Calculated properties

Formula  Symmetry  System  Functional  Remark  Result
aqueous [AlF5(H2O)]²⁻  -  octahedral, singlet  ωB97M-V/SMD//B3LYP-D4 with no outer waters  -  lowest Wiberg bond order from Al to F 0.43; highest Wiberg bond order from Al to F 0.46; Wiberg bond order from Al to water 0.23
amorphous indium zinc oxide with an atomic In:Zn ratio of 1:1  -  O atom (neighbours Zn at 1.91 Å (which has 4 O), Zn at 1.93 Å (3 O), In at 2.19 Å (5 O), In at 2.41 Å (6 O); 3.43 Å from the defect) at an O vacancy (charge +2; the missing O was bonded to 2 In and 1 Zn; nearest metals In at 2.0 Å, In at 2.1 Å, Zn at 2.8 Å, Zn at 3.3 Å and Zn at 3.5 Å), 1 eV smearing, energy calibration from the experimental ZnO peak position  r2SCAN with half a core hole  not checked against measurements; a learned potential made the glass  peak cross-section of the O K-edge absorption (1st of 3 peaks) 1.20 Mb; peak cross-section of the O K-edge absorption (2nd of 3 peaks) 0.77 Mb; peak cross-section of the O K-edge absorption (3rd of 3 peaks) 0.81 Mb
methyl-functionalized amorphous SiO2 (model of SiOCH) with 2.8 Si-CH3/nm² and 1.4 OH/nm²  -  bis(tert-butylimido)bis(dimethylamido)molybdenum adsorbed, slab cell with a surface area of 1.45 nm²  rev-vdW-DF2//r2SCAN+rVV10  not checked against measurements; one patch of a glass that a learned potential made; the slab may have a lower form  molecular adsorption energy (negative if bound) -0.97 eV
cobalt disilicide (CoSi2)  Fm-3m, no. 225  CaF2-type, (111) biaxial tension, equal in-plane strains, zero out-of-plane normal stress  DFT (r2SCAN)  past the first instability in r2SCAN  volume change (at 18% biaxial strain) 29.8 %; volume change (at 20% biaxial strain) 33.2 %; volume change (at 22% biaxial strain) 36.5 %; volume change (at 24% biaxial strain) 39.8 %
layer of adsorbed acetylacetonate ligands on the Al/Co-terminated CoAl(110) surface  -  0.91 nm² cell, acac: acetylacetonate  r2SCAN+rVV10//rev-vdW-DF2  not checked against measurements; a forced packing, past saturation; the energy of spin polarization is rev-vdW-DF2's; the slab's lower magnetic state isn't used  mean formation energy per adsorbate (4.4 per nm², against CH4(g), H2O(g) and H2(g)) 5.06 eV
antipolar Pbca phase of HfO2 with Mn substituted on 9.38% of the cation sites and 4.69% of the O sites vacant for charge compensation  -  zero pressure, one Hf29Mn3O61 SQS  r2SCAN+rVV10  -  mean Bader charge of Mn 1.52 e; mean Bader charge of Hf 2.72 e; mean Bader charge of O -1.37 e
Si-terminated TiSi(210) (lattice constants b < c < a) with adsorbed TiCl3  -  -  optB88-vdW//rev-vdW-DF2  the same calculation in rev-vdW-DF2 missed its lab check  adsorption energy (negative if bound) -3.17 eV; formation energy (against Ti(s), HCl(g) and H2(g)) -6.09 eV
first transition state in the aqueous cleavage of the Hf-O bond of HfF3-OSi(OH)3 (a cluster model of a silicate of Hf) by F⁻  -  3 further explicit waters, etchant at 1 mol/L, a path on which the metal first binds the new group; at this point: Hf-F forms  ωB97M-V/SMD//B3LYP-D4  -  Hf-O Wiberg bond order (bond to the leaving group) 0.70; intrinsic atomic orbital charge on the central Hf 1.84 e; intrinsic atomic orbital charge on the leaving O -0.99 e; Hf-F Wiberg bond order (forming bond) 0.11
alpha-aluminium oxide  -  diffusion of interstitial Cu, path: the lowest for long-range travel, charge +2  DFT-PBEsol  the supercell may bias an open shell's anisotropy; not checked against measurements  lowest principal value of the saddle's elastic dipole less the ground state's orientation average (positive if it expands the crystal) 1.6 eV; middle principal value of the saddle's elastic dipole less the ground state's orientation average (positive if it expands the crystal) 4.9 eV; highest principal value of the saddle's elastic dipole less the ground state's orientation average (positive if it expands the crystal) 13.2 eV
gas-phase ion-pair formation e⁻ + AlMe(OEt) → Al(OEt)⁺ + CH3⁻ + e⁻  -  -  ωB97M-V//ωB97X-D3(BJ)  not checked against measurements  thermochemical threshold energy at 0 K 9.93 eV
Li3Pb  Fm-3m  r2SCAN structure  HSE06 + Boltzmann transport with a constant relaxation time  the same calculation in r2SCAN missed its lab check on Hall coefficients for a constant mean free path  ordinary weak-field Hall coefficient at 295 K (negative if electron-like) 2.30 ×10⁻¹⁰ m³/C
a-InGaZnO4 obtained at a quenching rate of 270 K ps⁻¹  -  O atom (neighbours Ga at 1.88 Å (which has 4 O), Zn at 1.99 Å (4 O), Zn at 2.00 Å (4 O), In at 2.48 Å (5 O); 2.78 Å from the defect) at an O vacancy (charge +1; the missing O was bonded to 2 In and 2 Zn; nearest metals Zn at 1.8 Å, In at 2.0 Å, Zn at 2.1 Å, In at 2.4 Å and Ga at 3.4 Å)  DFT (r2SCAN)  not checked against measurements; a learned potential made the glass; it may ionize in a larger cell; this form is never the stable one in HSE06  isotropic ¹⁷O hyperfine coupling -80.0 MHz; principal ¹⁷O hyperfine value (smallest in size) -74.0 MHz; principal ¹⁷O hyperfine value (middle in size) -75.0 MHz; principal ¹⁷O hyperfine value (largest in size) -93.0 MHz
decomposition of adsorbed MoO2 to adsorbed MoO and adsorbed O on silicon-terminated tetragonal MoSi2(112) with 12.1 preadsorbed oxygen atoms per square nanometer  -  lateral cell area: 1.24 nm²  harmonic transition-state theory on r2SCAN+rVV10//rev-vdW-DF2  the same calculation in rev-vdW-DF2 missed its lab check on clean surfaces' barriers; the surface itself rearranges; the layer rearranges into a higher form than its reference, and a lower one may exist; the layer has a lower arrangement that the search missed; may include a further rebuilding of the surface  log10 of the forward rate constant in s⁻¹ (200 °C) 1.3; log10 of the forward rate constant in s⁻¹ (300 °C) 3.3; log10 of the forward rate constant in s⁻¹ (400 °C) 4.7
gas-phase protolysis MoOCl4 + (CH3)3CNH2 → MoO((CH3)3CNH)Cl3 + HCl  -  -  ωB97X-D3(BJ)  -  activation entropy at 298 K and 1 bar (from separated reactants, singlet path) -179.5 J/(mol K); zero-point contribution to the activation enthalpy (from separated reactants, singlet path) -8.9 kJ/mol
the gas-phase silylation TiI4 + SiH4 → Ti(SiH3)I3 + HI  -  -  transition-state theory with Eckart tunneling on r2SCAN-D4//ωB97X-D3(BJ)  not checked against measurements  log10 of the rate constant in cm³ molecule⁻¹ s⁻¹ (100 °C, high-pressure limit) -39.4; log10 of the rate constant in cm³ molecule⁻¹ s⁻¹ (200 °C, high-pressure limit) -33.5; log10 of the rate constant in cm³ molecule⁻¹ s⁻¹ (300 °C, high-pressure limit) -29.6; log10 of the rate constant in cm³ molecule⁻¹ s⁻¹ (400 °C, high-pressure limit) -26.9
initially bare Si0.5Ge0.5(100), with buckled dimers (p(2×2)), after adsorbing 6.5 HF per nm²  -  A = 1.23 nm² per surface cell  r2SCAN+rVV10  a rebuilt layer, which a real surface needn't reach; from a provisional projection; one random arrangement of the alloy  mean F-Si ICOHP (added F bonded to 1 Si) -8.60 eV; mean F-Si bond order ICOBI (added F bonded to 1 Si) 0.68